Computed values

r²SCAN run on TiNbAl2 (Amm2) finished: calculated bandgap = 0.0 eV
GGA-PBEsol run on LiZrIrSi (F-43m) finished: calculated bandgap = 1.4 eV
HSE run on Sr3Al2O6 (I4/mmm) finished: calculated bandgap = 3.6 eV [observed: Sr3Al2O6 (Pa-3): band gap = 6.3 eV]
r²SCAN run on Ba2Sc2O5 (P4/mbm) finished: calculated bandgap = 3.0 eV
HSE run on Ca2ScAlO5 (Ima2) finished: calculated bandgap = 5.2 eV
HSE run on LiGeSeS (P1) finished: calculated bandgap = 2.4 eV
HSE run on Ba3B2Te6 (R-3c) finished: calculated bandgap = 2.4 eV
r2SCAN+rVV10 run on Zr5Se8 (Cm) finished: calculated bandgap = 0.0 eV